DFT results

crystal  space group  theory  result
AlB2-type ErSi$_{2}$  -  r2SCAN  electron occupation of the 5d subshell per erbium atom 2.3; centroid of the occupied Er 5d PDOS (E$_{F}$ = 0) -3.23 eV; electron occupation of the 3p subshell per silicon atom 2.9; centroid of the occupied Si 3p PDOS (E$_{F}$ = 0) -4.54 eV
La$_{2}$YCoIn  P4/mmm  r2SCAN  electron occupation of the 5d subshell per lanthanum atom 2.3; centroid of the occupied La 5d PDOS (E$_{F}$ = 0) -1.76 eV; electron occupation of the 4f subshell per lanthanum atom 0.2; centroid of the occupied La 4f PDOS (E$_{F}$ = 0) -1.31 eV; electron occupation of the 4d subshell per yttrium atom 1.8; centroid of the occupied Y 4d PDOS (E$_{F}$ = 0) -1.42 eV
NaGaO$_{2}$  Pbca  r2SCAN  electron occupation of the 4s subshell per gallium atom 0.5; band center ε_4s − E$_{VBM}$ of occupied Ga states -4.84 eV; electron occupation of the 4p subshell per gallium atom 0.8; band center ε_4p − E$_{VBM}$ of occupied Ga states -2.69 eV; electron occupation of the 2p subshell per oxygen atom 5.1; band center ε_2p − E$_{VBM}$ of occupied O states -1.45 eV
ZrCrSi$_{2}$  Immm  r2SCAN  electron occupation of the 4d subshell per zirconium atom 3.2; centroid of the occupied Zr 4d PDOS (E$_{F}$ = 0) -2.68 eV; electron occupation of the 3d subshell per chromium atom 5.3; centroid of the occupied Cr 3d PDOS (E$_{F}$ = 0) -2.15 eV; electron occupation of the 3p subshell per silicon atom 2.8; centroid of the occupied Si 3p PDOS (E$_{F}$ = 0) -3.62 eV
ScPtAg  Cmcm  r2SCAN  electron occupation of the 3d subshell per scandium atom 1.8; centroid of the occupied Sc 3d PDOS (E$_{F}$ = 0) -2.75 eV; electron occupation of the 5d subshell per platinum atom 9.0; centroid of the occupied Pt 5d PDOS (E$_{F}$ = 0) -3.53 eV; electron occupation of the 4d subshell per silver atom 9.8; centroid of the occupied Ag 4d PDOS (E$_{F}$ = 0) -5.15 eV
C13H15Cl4N3O2Sn  P-1  r2SCAN+rVV10  electron occupation of the 2p subshell per nitrogen atom 3.3; band center ε_2p − E$_{VBM}$ of occupied N states -5.66 eV; electron occupation of the 1s subshell per hydrogen atom 0.7; band center ε_1s − E$_{VBM}$ of occupied H states -5.90 eV; electron occupation of the 5s subshell per tin atom 1.0; band center ε_5s − E$_{VBM}$ of occupied Sn states -8.70 eV
Sr$_{13}$Al$_{6}$Ge$_{8}$O  C2/m  r2SCAN  electron occupation of the 3p subshell per aluminum atom 2.5; centroid of the occupied Al 3p PDOS (E$_{F}$ = 0) -2.52 eV; electron occupation of the 4s subshell per germanium atom 1.5; centroid of the occupied Ge 4s PDOS (E$_{F}$ = 0) -7.88 eV; electron occupation of the 4p subshell per germanium atom 3.9; centroid of the occupied Ge 4p PDOS (E$_{F}$ = 0) -1.49 eV
CrMnPtGa  F$\bar{4}$3m  r2SCAN  electron occupation of the 3d subshell per chromium atom 5.1; centroid of the occupied Cr 3d PDOS (E$_{F}$ = 0) -2.37 eV; electron occupation of the 3d subshell per manganese atom 5.5; centroid of the occupied Mn 3d PDOS (E$_{F}$ = 0) -3.34 eV; electron occupation of the 5d subshell per platinum atom 9.0; centroid of the occupied Pt 5d PDOS (E$_{F}$ = 0) -4.24 eV
NiS  P42/mnm  r2SCAN  electron occupation of the 3d subshell per nickel atom 8.7; centroid of the occupied Ni 3d PDOS (E$_{F}$ = 0) -2.33 eV; electron occupation of the 3p subshell per sulfur atom 4.6; centroid of the occupied S 3p PDOS (E$_{F}$ = 0) -4.67 eV
Ba$_{4}$Al$_{3}$TiO$_{4}$(PO$_{4}$)$_{4}$F$_{4}$  P$\bar{1}$  r2SCAN  electron occupation of the 3p subshell per phosphorus atom 1.1; centroid of the occupied P 3p PDOS (E$_{F}$ = 0) -5.25 eV; electron occupation of the 2p subshell per oxygen atom 5.0; centroid of the occupied O 2p PDOS (E$_{F}$ = 0) -2.84 eV; electron occupation of the 2p subshell per fluorine atom 5.7; centroid of the occupied F 2p PDOS (E$_{F}$ = 0) -3.43 eV
Y$_{3}$Mg$_{3}$PdPtCu  P$\bar{6}$  r2SCAN  electron occupation of the 3d subshell per copper atom 9.8; centroid of the occupied Cu 3d PDOS (E$_{F}$ = 0) -3.21 eV
Y$_{6}$GaS$_{4}$  Cmcm  r2SCAN  electron occupation of the 3p subshell per sulfur atom 4.6; centroid of the occupied S 3p PDOS (E$_{F}$ = 0) -5.40 eV
C$_{6}$H$_{2}$BrClI$_{2}$  P2$_{1}$  r2SCAN+rVV10  electron occupation of the 2p subshell per carbon atom 3.0; electron occupation of the 1s subshell per hydrogen atom 0.6; band center ε_1s − E$_{VBM}$ of occupied H states -6.11 eV; electron occupation of the 5p subshell per iodine atom 4.9; band center ε_5p − E$_{VBM}$ of occupied I states -1.84 eV; electron occupation of the 4p subshell per bromine atom 5.0
KZrVO$_{5}$  C2/c  r2SCAN  electron occupation of the 3p subshell per potassium atom 6.0; band center ε_3p − E$_{VBM}$ of occupied K states -11.14 eV; electron occupation of the 4d subshell per zirconium atom 1.7; band center ε_4d − E$_{VBM}$ of occupied Zr states -2.97 eV; electron occupation of the 3d subshell per vanadium atom 2.9; band center ε_3d − E$_{VBM}$ of occupied V states -3.67 eV
Y$_{2}$Se  Cmcm  r2SCAN+rVV10  electron occupation of the 4d subshell per yttrium atom 2.0; centroid of the occupied Y 4d PDOS (E$_{F}$ = 0) -1.71 eV; electron occupation of the 4p subshell per selenium atom 4.6; centroid of the occupied Se 4p PDOS (E$_{F}$ = 0) -4.52 eV
Ca2Ni6GeC  R-3m  r2SCAN  electron occupation of the 2p subshell per carbon atom 3.6; centroid of the occupied C 2p PDOS (E$_{F}$ = 0) -5.65 eV